Computed values

Q: What does DFT-LDA give for Co₂AlSi₂ in P3̄m1, No. 164?
A: The calculated band gap is 0.00 eV.